{"compound": "L10 FeNi", "space_group": "P4/mmm", "system": "(110) surface, 5.2 Å film", "method": "PBEsol", "net spin moment [μ_B/atom]": 1.7}
{"compound": "orthorhombic Fe2Ga3Ir4Pd2Ti4Zn", "space_group": "No. 42", "method": "MACE-MPA-0 (machine-learned potential)", "atomic volume [Å³ per atom]": 14}
{"compound": "hexagonal aluminium diboride", "space_group": "No. 191", "system": "O-for-B substitution (OB), 2.08% O", "method": "r2SCAN+rVV10", "DOS within ~0.4 eV of EF [states/eV per atom]": 0.116}
{"compound": "Ruddlesden-Popper Ba2O4Zr", "system": "Sc-for-Zr substitution (ScZr), 1 in 5", "method": "r²SCAN", "M_tot per cell [μB]": 1, "maximum local spin moment [μB]": 0.194}
{"compound": "trigonal Al3F4GaS4", "space_group": "No. 156", "method": "PET-MAD-S 1.6+D3(BJ) (machine-learned potential)", "ΔEf [eV/atom]": -2.1}
{"compound": "monoclinic AgF4NaO4V2", "space_group": "No. 13", "system": "Mo-for-vanadium substitution (Mo_V), 1 in 8", "method": "HSE06", "computed widest gap in the density of states around EF [eV]": 2.666, "computed HOMO-LUMO gap [eV]": 2.666, "M_tot per cell [μB]": 1, "maximum local spin moment [μB]": 0.780}
{"compound": "rhombohedral InNi3Se2Sn", "space_group": "No. 166", "system": "Te-for-Se substitution (TeSe), 1 in 8", "method": "PBEsol", "substitution energy [eV]": 0.7}
{"compound": "tetragonal H4Na2Pd", "space_group": "No. 139", "system": "neutral interstitial O (O_i), 28-atom cell", "method": "HSE06", "computed widest gap in the density of states around EF [eV]": 3.494, "computed HOMO-LUMO gap [eV]": 3.494}